Computed values

Task: estimate the r2SCAN meta-GGA result for a complex of an O vacancy and La substituting for Hf (V_O–La_Hf) in ordered Hf0.5Zr0.5O2 [Pc] (ferroelectric orthorhombic phase with alternating (001) planes of Hf and Zr, q = -1, at the O site neighboring 2 Hf at 2.04–2.13 Å and 1 Zr at 2.17 Å) (remark: such values missed their lab check, which had only other elements; the frozen core may make Hf's shifts 10 to 20% too large).
Answer: Hf 4f binding energy shift relative to defect-free bulk in the initial-state approximation (single atom 2.8 Å from the defect centre) -0.34 eV